compound & space group & system & theory & result \\
\hline
Ni2MnSn & P4/mmm & - & r2SCAN meta-GGA & bulk modulus 150 GPa \\
NaGaTe2 & I4/mcm & - & r2SCANh & V/N 29.1 Å³/atom \\
Mn3O5 & P2/m & - & r2SCAN+U & V/N 10.7 Å³/atom \\
Ba6Fe3Ge5Te5 & R-3m & - & DFT (PBE) & V/N 32.5 Å³/atom \\
BaTi2OTe2 & P4/mmm & double counting: fixed, kelvin: 600 & PBEsol+DMFT at 600 K with a fixed double counting, paramagnetic & DMFT gap in the paramagnetic phase 0.0 eV; DMFT quasiparticle mass enhancement m*/m_b 1.7; DMFT electronic specific heat coefficient per formula unit 24.2 mJ/(mol K²); largest long-lived local moment of the paramagnet along a single axis from dynamical mean-field theory 0.7 Bohr magnetons; largest unscreened (instantaneous) local moment along one axis within DMFT 1.69 Bohr magnetons \\
KGa3 & I-4m2 & - & HSE06 hybrid DFT & theoretical band-gap energy 0.57 eV \\
Ta5NiGa3 & P63/mcm & - & r2SCAN+rVV10 & V/N 15.8 Å³/atom \\
Ba2CdP2 & Cmc21 & - & r2SCAN meta-GGA & bulk modulus 41 GPa \\
SrLaDyMgS5 & Cmc21 & - & DFT (PBE) & crystallographic density D_x 4.47 g cm⁻³ \\
BaMnFe4O8 & P3 & - & r2SCAN+U & E_f -1.95 eV per atom \\
SbI3Cl6 & C2/m & temperature: 300, doping: 20 & scattering in proportion to the density of states in r2SCAN with spin-orbit coupling & Seebeck coefficient at 300 K and an electron concentration of 10²⁰ cm⁻³ with a scattering rate proportional to the density of states -201 uV/K; thermoelectric power for 10²⁰ holes/cm³ at 300 K in the DOS scattering model 278 uV/K \\
ThSbTe & P4/nmm & - & r2SCAN meta-GGA & net spin moment 0.00 Bohr magnetons per atom \\